According to MACE-MPA-0 (machine-learned potential), Si substituting for B in ScBS3 [I-4m2] (1 in 5) has a substitutional energy of -1.41 eV.

At the r2SCAN level, a N dopant on an O site (next to 3 Ir) in tungsten iridium oxide WIr3O8 [#148] (12.5% N) shows a density of electronic states g(E) within roughly 0.4 eV on either side of the Fermi level of 0.175 states/eV per atom.